Simulation summary

| formula | case | functional | remark | Fermi level above the amorphous Si₃N₄ VBM at which charge states +2 and +1 have equal formation energy [eV] | EC − Et (+2/+1, a-Si₃N₄) [eV] | Fermi level above the amorphous SiO₂ VBM at which charge states +2 and +1 have equal formation energy [eV] | EC − Et (+2/+1, a-SiO₂) [eV] | Fermi level above the amorphous Si₃N₄ VBM at which charge states -2 and -3 have equal formation energy [eV] | EC − Et (-2/-3, a-Si₃N₄) [eV] |
|---|---|---|---|---|---|---|---|---|---|
| vacant N site near the interface of SiO₂ on Si₃N₄ | z = 4.6 Å into a-Si₃N₄ (z = 0 at interface 1), bonding neighbors: 3 Si | HSE06 | one site in one model; the glass itself may hold the carrier; not converged with the cell's size; this method missed its lab check | 0.27 | 4.17 | 2.68 | 4.79 | 4.20 | 0.25 |